Calculated properties

NiP in Cmc21
functional: r2SCAN
colour CIELAB (L*): 78
colour CIELAB (a*): -1
colour CIELAB (b*): 2
colour CIELAB (C*): 2

SnRh2BaGe in I4mm, tetragonal
functional: r2SCAN
reflectance (450 nm): 46 %
reflectance (550 nm): 45 %
reflectance (633 nm): 48 %
reflectance (650 nm): 50 %

FeCs2Br4 in P-1, triclinic
functional: r²SCAN+U+rVV10 shifted to the HSE06 gap
refractive index at long wavelengths: 1.73
electronic permittivity: 3.00
refractive index at 589 nm: 1.77
birefringence at long wavelengths: 0.013
birefringence at 589 nm: 0.014
Abbe number: 31

MnOCl (manganese(III) oxychloride) in P2_1/m, monoclinic
functional: r²SCAN+U+rVV10
quadrupole coupling size (O): 3.12 MHz
highest NQR line (O): 0.878 MHz
field gradient Vzz (Cl): -10.3 ×10²¹ V/m²
field gradient's asymmetry (Cl): 0.98
quadrupole coupling size (Cl): 20.3 MHz
highest NQR line (Cl): 11.7 MHz